Computed values

When an In atom (bonded to 5 O; to 6 O without the defect; 2.87 Å from the defect) at an O vacancy holding one H (charge -1; as H on metal; the missing O was bonded to 2 In and 1 Ga; nearest metals In at 1.6 Å, In at 2.0 Å, In at 2.9 Å, In at 3.5 Å and Ga at 3.5 Å) in amorphous InGaZnO4 of low density (5.24 g/cm³) is calculated with r2SCAN (remark: not checked against measurements; a learned potential made the glass; metals trap two of the electrons, and in HSE06 such forms are almost never as stable as charge +1; without the cell's charged background, about 0.2 eV higher per unit of positive charge; with the core hole its sign may differ), the initial-state In 1s binding-energy shift (relative to its element's mean in the defect-free film) is 0.56 eV and the initial-state In 1s binding-energy shift (relative to the same atom without the defect) is 0.55 eV.